Simulation summary

r²SCAN predicts that Pt2AgIn2 (space group P4/mbm) has a V/N of 18.5 Å3/atom.